zinc telluride (ZnTe), B dopant on a Te site by HSE06 (remark: spin-orbit coupling matters here, and is left out) => (1−/2−) level relative to the valence band maximum 1.03 eV, (1−/2−) level's depth below the conduction band minimum 1.29 eV, (2−/3−) level relative to the valence band maximum 1.79 eV, (2−/3−) level's depth below the conduction band minimum 0.53 eV
splitting of a free SeOBr molecule into neutral SeBr and O fragments by PBE0-D3(BJ)//ωB97X-D3(BJ) (remark: not checked against measurements) => ΔE_diss(0 K) 3.85 eV
amorphous WO3 slab with a surface OH density of 4.1 per nm², modeling the native oxide on tungsten, reaction O-H* + Hf(OtBu)4 → O-Hf(OtBu)3* + tBuOH (Hf(OtBu)4 = tetrakis(tert-butoxo)hafnium), 1.46 nm² supercell, gas pressure 10 Pa by transition-state theory on HSE06-D3(BJ)//r²SCAN+rVV10 (remark: not checked against measurements; an upper limit; one patch of a glass that a learned potential made) => Arrhenius activation energy for desorption of the gaseous product at 250 °C 1.01 eV, log10(k_des/s⁻¹) of the gaseous product at 250 °C 9.2
HF2⁻-mediated In–N bond scission in the InN model cluster In(OH)2(H2O)-NHIn(OH)2(H2O) in water, 3 additional explicit water molecules, 1 M etchant, pathway in which the metal first binds the incoming group by r²SCAN-D4/SMD//B3LYP-D4 (remark: this method missed its lab check; the change with temperature is unreliable; the metal has fewer neighbors than in many solids, so may react far more easily than its film; the metal may hold too few waters; ωB97M-V's barriers on metals are below measured ones; forms with a further bridge, which can be much lower, were left out) => log10 of the Eyring rate constant per bond (s⁻¹) at 80 °C and 1 M etchant 2.3
gaseous Ni(OMe)2, name: dimethoxonickel by r²SCAN-D4//ωB97X-D3(BJ) (remark: not checked against measurements) => vertical IP 8.74 eV, VEA 0.98 eV, adiabatic electron affinity (EA_a) 1.32 eV, anion vertical detachment energy 1.64 eV
clean AlAs (110) facet, reaction P (adatom) + As (top layer) → P (top layer) + As (adatom) (an adatom's exchange into the top layer), in-plane supercell area 1.36 nm² by transition-state theory on r²SCAN+rVV10 (remark: not checked against measurements; a lower path may exist) => log₁₀ of the first-order rate constant for barrier crossing at 400 °C, in s⁻¹ 6.8, log₁₀ of the first-order rate constant for barrier crossing at 550 °C, in s⁻¹ 7.9, log₁₀ of the first-order rate constant for barrier crossing at 700 °C, in s⁻¹ 8.6
Mo_Si substitutional defect at the coincidence-site interface of tetragonal-phase MoSi2(110) and N-terminated TiN(111), substituting on the most open Si site, one antisite atom per 0.71 nm², matched at 4:9 surface cells, rotated by 0.1°, TiN strained by 0.9% and 0.6% by r²SCAN (remark: not checked against measurements; an idealized interface, with no sites tried inside the TiN; the antisite atom relaxes over 1 Å off that site) => energy of the segregated solute minus that of the solute on a substitutional site in bulk MoSi2 -2.84 eV
interstitial selenium atom inside an isolated WSe2 monolayer (2H polytype) with both in-plane lattice constants reduced by 2% by HSE06 (remark: the same atoms are lower as another defect; not checked against measurements) => binding energy of the free neutral atom to the sheet (positive if bound) -5.27 eV
clean TiC(100), reaction MoCl5 → MoCl4* + Cl*, in-plane cell area 1.21 nm² by r²SCAN+rVV10 => partial charge of the reacting Mo atom at the transition state from Bader analysis 1.80 e, partial charge of the reacting Cl atom at the transition state from Bader analysis -0.63 e
scandium trialuminide (Al3Sc) [Pm-3m], migration of the I interstitial, host Al pushed off its site and replaced by I in the relaxed initial state by PBEsol on rescaled r²SCAN geometries (remark: not checked against measurements; the small cell strains the interstitial, raising its energy; the small cell strains the saddle, raising its energy) => migration energy for three-dimensional diffusion excluding zero-point energy 1.23 eV, 3D diffusion barrier with r2SCAN zero-point correction 1.22 eV
Si4O5N2-on-silicon system with (001) substrate orientation, mean line of the regular Si atoms inside the amorphous Si4O5N2 in a stack by PBEsol on HSE06 geometries (remark: one small model of the interface; the frozen core made Si's shifts 12% too large in test molecules) => σ of the initial-state Si 2p core-level shifts over atoms 0.24 eV
Nb-segregated Mo(001)/TiN(001) coincidence interface, one impurity atom per 0.79 nm², near-coincidence match of 8:9 surface cells, in-plane rotation 45°, misfit accommodated by straining TiN -0.7% and -0.7% by r²SCAN (remark: not checked against measurements; an idealized interface, with no sites tried inside the TiN; may not be fully relaxed) => E_seg^FS, solute from a bulk substitutional site in Mo to the Mo fracture surface (negative = binding) -0.24 eV